otherwise H-covered Si(001)-2×1, band of the Si-Cl stretch of Cl bonded to Si (mixed with the motion of the slab's own bonds; one mode per cell) at the reacting site after the step BCl3(g) → BCl2* + Cl* (at the two atoms of one dimer (bare Si and bare Si)), 2.4 nm² cell / rev-vdW-DF2 (remark: the product may have lower forms) / vibrational frequency in the harmonic approximation 501 1/cm
α-cristobalite SiO₂(101) surface with 4.9 single silanol groups per nm², band of the Si-O stretch of OH bonded to Hf and Si (mixed with the motion of the slab's own bonds; one mode per cell) at the reacting site after the step Hf-O-H* + SiCl4 → Hf-O-SiCl3* + HCl (earlier: HfCl4 binds at O-H and loses Cl as HCl, then H2O replaces the grafted group's Cl with OH, releasing HCl (three times)), cell area 1.6 nm² / rev-vdW-DF2 (remark: such values missed their lab check in r2SCAN+rVV10; the product may have lower forms) / vibrational frequency in the harmonic approximation 811 1/cm